Calculated properties

Crystal	Case	Functional	Remark	O 1s binding energy shift in the initial-state approximation, relative to the O mean in the pristine film [eV]	ΔEB(O 1s, initial state) with respect to the same site in the defect-free cell [eV]
amorphous InGaZnO4	O atom (bonded to 3 In and 1 Ga; to 2 In and 1 Ga without the defect; 3.35 Å from the defect) at interstitial H (charge -1; as a hydroxyl; nearest metals Zn at 2.3 Å, Ga at 2.5 Å, Zn at 2.8 Å, Ga at 2.9 Å and Ga at 3.2 Å)	r²SCAN	not checked against measurements; a learned potential made the glass; it may ionize in a larger cell; metals trap two of the electrons, and in HSE06 such forms are almost never as stable as charge +1; includes a lasting rearrangement of the glass; without the cell's charged background, about 0.2 eV higher per unit of positive charge; with the core hole its sign may differ	-0.01	0.47